Relaxed structures from a DFT study of interstitial N in In4AsP3 (P-43m)

They can include metastable forms and reference structures, such as a clean host or a free molecule. Learned potentials proposed many of the starting structures, and made any amorphous part.

A periodic cell (As6In24NP18, charge +2, atomic moments summing to 0.6 μB), relaxed in r2SCAN+rVV10 with forces of up to 0.72 eV/Å left:
49
Lattice="-5.9341 -5.9341 5.9341 -5.9341 5.9341 5.9341 -5.9341 0 -11.8683" pbc="T T T"
In -7.461 1.257 -7.464
In -10.382 -1.599 -7.394
As -5.851 -0.068 -5.952
P -8.837 2.909 -6.036
As -11.845 -0.038 -5.887
P -8.938 -3.026 -5.846
In -10.307 -4.68 -4.414
In -7.396 -1.551 -4.446
In -10.331 1.535 -4.441
N -11.849 -3.773 -2.972
P -11.863 -2.192 -2.988
P -2.955 -0.019 -2.968
P -8.742 0.103 -3.04
P -11.854 2.95 -2.969
In -4.396 -1.543 -1.526
In -13.371 1.531 -1.497
In -7.317 1.547 -1.489
In -10.297 4.346 -1.511
In -9.961 -1.23 -1.325
P -8.832 -3.027 -0.01
As -5.914 -0.06 -0.01
As -11.866 -0.025 -0.027
P -8.86 2.907 0.004
In -10.331 -4.455 1.498
In -13.331 -1.603 1.454
In -7.429 -1.52 1.523
In -10.328 1.481 1.512
In -4.471 1.456 1.532
In -7.452 4.386 1.528
P -11.805 -2.979 2.927
P -3.032 -0.113 2.948
P -11.838 2.934 2.949
P -5.978 -2.973 3
P -14.741 -0.115 2.982
P -8.89 -0.031 2.968
P -5.94 2.926 2.987
In -7.443 -4.454 4.433
In -10.363 -1.519 4.403
In -13.307 1.457 4.399
In -7.446 1.47 4.431
In -4.451 4.384 4.438
P -8.958 -3.031 5.929
As -11.87 -0.061 5.946
P -8.918 2.908 5.927
As -5.991 5.866 5.946
In -7.848 -1.234 7.251
In -10.465 1.552 7.42
In -7.478 4.345 7.442
P -9.04 0.109 8.971
